First-principles data

| Formula | Space group | Case | Functional | Remark | Highest-frequency Γ mode without LO–TO splitting [1/cm] |
|---|---|---|---|---|---|
| Cd2SbBr | P3m1, trigonal | - | SevenNet-0 (machine-learned potential) | without LO-TO splitting | 177 |
| RbKPb2I6 | P4/mmm, tetragonal | - | MACE-MPA-0 (machine-learned potential) | without LO-TO splitting | 128 |
| SnI2 | - | two-dimensional crystal | r²SCAN | without LO-TO splitting | 147 |
| hcp Ni | P63/mmc | - | r²SCAN | without LO-TO splitting | 292 |
| Ni2Si | Fm-3m, cubic | - | GGA-PBEsol | without LO-TO splitting | 406 |
| TiWSi4 | F222, orthorhombic | - | PET-MAD-S 1.6 (machine-learned potential) | without LO-TO splitting | 438 |
| Sr2HfGeO6 | Fm-3m, cubic | - | PBEsol+U | without LO-TO splitting | 836 |
| AcN | P63mc, hexagonal | - | MACE-MPA-0 (machine-learned potential) | without LO-TO splitting | 352 |
| PdTe2 | P-3m1 | at 6 GPa | GGA-PBEsol | without LO-TO splitting | 198 |
| B2 CoGa | Pm-3m | - | r²SCAN | doubtful: differences from other cells or methods may come from unequal k-meshes, smearings or other settings; without LO-TO splitting | 244 |
| LiBaAs | P-6m2, hexagonal | - | PET-MAD-S 1.6 (machine-learned potential) | without LO-TO splitting | 345 |
| RuAsP | Pmn21, orthorhombic | -0.75% [001] uniaxial strain | PET-MAD-S 1.6+D3(BJ) (machine-learned potential) | without LO-TO splitting | 443 |